DFT results

rev-vdW-DF2, under hydrostatic pressure gives hcp xenon (space group P6_3/mmc, No. 194) a bulk modulus under hydrostatic pressure of 3 GPa.
r2SCAN, under hydrostatic pressure gives Li2Mg30Zn8O39 (space group Cmmm, No. 65) a bulk modulus under hydrostatic pressure of 161 GPa.
r2SCAN, under hydrostatic pressure predicts that orthorhombic SrPbO3 (space group Pnma) has a bulk modulus under hydrostatic pressure of 124 GPa.
r2SCAN, under hydrostatic pressure predicts that Mn2SnO6 (space group P-31m, No. 162) has a bulk modulus under hydrostatic pressure of 229 GPa.
r2SCAN, under hydrostatic pressure gives Ce3CmO8 (space group Pm-3m, No. 221) a bulk modulus under hydrostatic pressure of 187 GPa.
r2SCAN, under hydrostatic pressure predicts that OsIrSiP7 (space group Pc, No. 7) has a bulk modulus under hydrostatic pressure of 169 GPa.
r2SCAN, under hydrostatic pressure gives chalcopyrite zinc silicon nitride a bulk modulus under hydrostatic pressure of 217 GPa.